Calculated properties

Formula; Symmetry; Functional; Magnetic moment [μ_B/atom]
Cu4Te4I; Immm; r2SCAN+rVV10; 0.00
NaPF6 (sodium hexafluorophosphate); P1; r2SCAN+rVV10; 0.00
Ca2Pd2Al; C2/c; DFT-r2SCAN; 0.00
ScBeSi; P4/nmm; DFT-r2SCAN; 0.00
V5OsSi2; P-4m2; DFT-r2SCAN; 0.00
Zr2SnN; P63/mmc; DFT-r2SCAN; 0.00
Tl4AuTe2I; I4/mcm; DFT-r2SCAN; 0.00
Mg3TeO6 (magnesium orthotellurate); R3; DFT-HSE06; 0.00
Tl3OBr; Pnma; DFT-r2SCAN; 0.00
ordered Ga0.2Al0.8; R-3m; DFT-r2SCAN; 0.00
BiI2Br; Pnma; r2SCAN+D4; 0.00
MnRuAl2; P4/mmm; DFT-r2SCAN; 0.00
wurtzite magnesium sulphide; P63mc; DFT-PBEsol; 0.00
GaSeBr; Pca21; HSE06+D3; 0.00
Mo5GeB2; I4/mcm; DFT-r2SCAN; 0.00
SiP3; Im-3m; DFT-PBEsol; 0.00
KInTe2; I4/mcm; r2SCAN+rVV10; 0.00
Ba2PdRhN2; Pmmm; DFT-r2SCAN; 0.00
Li9MgB9; Cm; DFT-r2SCAN; 0.00
NaSnP; P3m1; r2SCAN+rVV10; 0.00
(NH4)2CuBr3; Pnma; r2SCAN+rVV10; 0.00
GeH2·NH3·H2O; P21; r2SCAN+rVV10; 0.00
MgPdCuGe; F-43m; DFT-r2SCAN; 0.00
PbYBiSe4; P2/m; DFT-r2SCAN; 0.00